## Nb7RhGa24 [P4/mmm]
r2SCAN results
net spin moment: 0.00 μ_B/atom

## Ag3V4O12 [P2/c]
HSE06 results
calculated band gap: 1.30 eV

## Mg3Nb6O11 [P-3m1]
the study of doping limits (r2SCAN, against HSE06's band edges) results
EC − EF at the n-type doping limit: -0.40 eV
p-type doping limit relative to the valence band maximum: -0.41 eV

## ZrTi2Co3 [P4/mmm]
r2SCAN results
E_f: -0.35 eV atom⁻¹

## Rh4SiAs3 [Pm]
r2SCAN results
elastic shear modulus: 77 GPa
tensile modulus: 203 GPa

## tetragonal BaO2
r2SCAN results
E_f: -2.09 eV atom⁻¹
experiment: formation enthalpy = -629.7 kJ/mol (298 K)

## NiAs-type MgTe [P63/mmc], Bi on Mg's site
the study of a defect (r2SCAN+rVV10, against HSE06's band edges) results
formation energy of the defect with the Fermi level at mid-gap, under growth conditions that favour it: 0.44 eV

## ScRhTe [F-43m]
r2SCAN results
elastic shear modulus: 52 GPa
tensile modulus: 137 GPa